First-principles data

CCSD(T)//ωB97X-D3(BJ) run on gas-phase silyl group transfer between ReCl5 and SiHCl3 producing Re(SiCl3)Cl4 and HCl (remark: not checked against measurements; strong spin-orbit coupling is left out; an atom bridges the metal and another atom in the product) finished: ΔH_r(T = 298 K) = 45.6 kJ/mol
CCSD(T)//ωB97X-D3(BJ) run on the gas-phase protolysis Ru(NH2)2Cl2 + NH3 → Ru(NH2)3Cl + HCl (remark: the same calculation in ωB97M-V missed its lab check on transition metals' reaction enthalpies) finished: ΔH_r(T = 298 K) = 45.7 kJ/mol
r2SCAN-D4//ωB97X-D3(BJ) run on SiCl(NH2)3 + NH3 → Si(NH2)4 + HCl (gas-phase protonolysis) finished: ΔH_r(T = 298 K) = 43.3 kJ/mol
PW6B95-D3(BJ)//ωB97X-D3(BJ) run on abstraction Ta(CH3O)5(g) + H(g) → Ta(CH3O)4(HCHO)(g) + H2(g) (remark: the same calculation in ωB97M-V missed its lab check on transition metals' reaction enthalpies) finished: ΔH_r(T = 298 K) = -46.5 kJ/mol
CCSD(T)//ωB97X-D3(BJ) run on gas-phase reaction between In(CH3)3 and SiHCl yielding the insertion product In(SiHClCH3)(CH3)2 finished: ΔH_r(T = 298 K) = -231.2 kJ/mol
r2SCAN-D4//ωB97X-D3(BJ) run on gas-phase silyl group transfer between RuCl4 and SiH2Cl2 producing Ru(SiHCl2)Cl3 and HCl (remark: not checked against measurements; a ground state's spin is unsure) finished: ΔH_r(T = 298 K) = -41.7 kJ/mol
PBE0-D3(BJ)//ωB97X-D3(BJ) run on the gas-phase oxygen transfer Cu(acac) + N2O → CuO(acac) + N2, acac: acetylacetonate (remark: the same calculation in ωB97M-V missed its lab check on transition metals' reaction enthalpies) finished: ΔH_r(T = 298 K) = -38.4 kJ/mol
ωB97M-V//ωB97X-D3(BJ) run on the gas-phase protolysis BCl3 + PH3 → BCl2PH2 + HCl finished: ΔH_r(T = 298 K) = 61.5 kJ/mol, Gibbs free energy of the products relative to the reactants at 100 °C and 1 bar = 58.4 kJ/mol, Gibbs free energy of the products relative to the reactants at 200 °C and 1 bar = 57.3 kJ/mol, Gibbs free energy of the products relative to the reactants at 300 °C and 1 bar = 56.0 kJ/mol, Gibbs free energy of the products relative to the reactants at 400 °C and 1 bar = 54.6 kJ/mol
ωB97M-V//ωB97X-D3(BJ) run on gas-phase addition Mo((CH3)3CN)2Cl2 + HCl → Mo((CH3)3CNH)((CH3)3CN)Cl3 (remark: not checked against measurements) finished: ΔH_r(T = 298 K) = -67.4 kJ/mol, Gibbs free energy of the products relative to the reactants at 100 °C and 1 bar = -10.0 kJ/mol, Gibbs free energy of the products relative to the reactants at 200 °C and 1 bar = 5.3 kJ/mol, Gibbs free energy of the products relative to the reactants at 300 °C and 1 bar = 20.5 kJ/mol, Gibbs free energy of the products relative to the reactants at 400 °C and 1 bar = 35.6 kJ/mol
PBE0-D3(BJ)//ωB97X-D3(BJ) run on gas-phase protolysis Nb((CH3)3CN)(N(CH3)2)3 + (CH3)2NNH2 → Nb(CH3N(CH3)NH)((CH3)3CN)(N(CH3)2)2 + HN(CH3)2 (remark: the same calculation in ωB97M-V missed its lab check on transition metals' reaction enthalpies) finished: ΔH_r(T = 298 K) = -31.2 kJ/mol
PW6B95-D3(BJ)//ωB97X-D3(BJ) run on metathesis reaction RuHCl3 + SiH4 → RuH2Cl2 + SiH3Cl in the gas phase (remark: not checked against measurements; a ground state's spin is unsure) finished: ΔH_r(T = 298 K) = -75.6 kJ/mol
CCSD(T)//ωB97X-D3(BJ) run on gas-phase reaction between PtCl2(CO)2 and SiHCl yielding the insertion product Pt(SiHCl2)Cl(CO)2 (remark: the same calculation in ωB97M-V missed its lab check on transition metals' reaction enthalpies) finished: ΔH_r(T = 298 K) = -312.7 kJ/mol
PW6B95-D3(BJ)//ωB97X-D3(BJ) run on gas-phase abstraction Al(CH3CH(CH3)O)(CH3)2 + Cl → Al(CH3CH(CH2)O)(CH3)2 + HCl finished: ΔH_r(T = 298 K) = -3.4 kJ/mol
ωB97M-V//ωB97X-D3(BJ) run on gas-phase reaction Mo((CH3)3CN)2(N(CH3)2)2 + SiH3OH → Mo((CH3)3CNH)((CH3)3CN)(N(CH3)2)2(OSiH3), second reactant: a molecular model of a lone silanol, in its smallest model; surface modeled: silica (remark: not checked against measurements) finished: ΔH_r(T = 298 K) = -51.5 kJ/mol, Gibbs free energy of the products relative to the reactants at 100 °C and 1 bar = 27.3 kJ/mol, Gibbs free energy of the products relative to the reactants at 200 °C and 1 bar = 47.9 kJ/mol, Gibbs free energy of the products relative to the reactants at 300 °C and 1 bar = 68.3 kJ/mol, Gibbs free energy of the products relative to the reactants at 400 °C and 1 bar = 88.4 kJ/mol
ωB97M-V//ωB97X-D3(BJ) run on the gas-phase ligand exchange TiH3F + AlH3 → TiH4 + AlH2F (remark: not checked against measurements) finished: ΔH_r(T = 298 K) = 55.2 kJ/mol, Gibbs free energy of the products relative to the reactants at 100 °C and 1 bar = 55.1 kJ/mol, Gibbs free energy of the products relative to the reactants at 200 °C and 1 bar = 55.1 kJ/mol, Gibbs free energy of the products relative to the reactants at 300 °C and 1 bar = 55.0 kJ/mol, Gibbs free energy of the products relative to the reactants at 400 °C and 1 bar = 54.9 kJ/mol
PBE0-D3(BJ)//ωB97X-D3(BJ) run on gas-phase ligand exchange Ir(EtCp)(CO)2 + Al(CH3)3 → Ir(CH3)(CO)2 + Al(EtCp)(CH3)2 (remark: not checked against measurements) finished: ΔH_r(T = 298 K) = 165.1 kJ/mol